| Formula | Symmetry | Case | Method | Remark | Change in relaxed ideal work of fracture per W atom (energy at the new surface minus that in the bulk, negative if embrittling) [eV] | Relative change in relaxed work of separation with respect to the pure crystal [%] |
|---|---|---|---|---|---|---|
| Ru | P6₃/mmc | cleavage fracture on a (0001) plane decorated with W_Ru substitutional defects, 3.95 W per nm² or 1 per 4 primitive cells of the plane, neutral cell, cut between atomic planes 2.13 Å apart | RPBE on rescaled r2SCAN geometries | the same calculation in r2SCAN missed its lab check | 0.22 | 2.7 |